Simulation summary

Crystal, Space group, System, Method, Result
N3 Nb2 Ta1, C2/m, at 7.5 GPa, DFT (PBE), lattice constant a 5.409 angstrom; b 9.244 angstrom; unit-cell parameter c 5.366 angstrom; D_calc 10.70 g/cm³; nearest-neighbor distance averaged over all atoms 2.168 angstrom
Br2 Cs2 F4 Zr1, P4/mmm, -, DFT (PBE), calculated energy band gap 0.0 eV